Within rev-vdW-DF2, the reaction CHCHC(O)CHCCHC* → CCHC(O)CHCCHC* + H* on Ru(0001) (remark: this method missed its lab check) is found to have a forward activation barrier from the adsorbed reactant of 0.26 eV.